Computed values

r²SCAN run on Hf9Mo4Si (space group P63/mmc), (10-11) surface finished: surface energy σ = 2.32 J m-2
an optimally tuned hybrid (PBE-based) run on monoclinic RbSnS4 (space group No. 14) finished: SR exact-exchange weight from optimal tuning = 26.3 %, Wannier spread Ω of the orbital used for tuning = 2.21 Å²